Computed values

Calculations on CsCdNbTe4 [I-4, No. 82] with r²SCAN (remark: without LO-TO splitting) yield a top zone-centre optical mode of 258 cm⁻¹.
Calculations on CsVTeO6 [C2, No. 5] with r²SCAN (remark: without LO-TO splitting) yield a top zone-centre optical mode of 962 cm⁻¹.